First-principles data

| crystal | symmetry | theory | remark | calculated bandgap [eV] |
|---|---|---|---|---|
| Cd3SeTe2 | C222 | HSE | doubtful | 0.84 |